DFT results

Experiment gives Cu3N (Pm-3m) an optical gap of 1.92 eV (anti-ReO3, UV-vis absorption). At the vdW-DF-cx level, Cu₃N in Pm-3m shows a calculated band gap of 0.24 eV.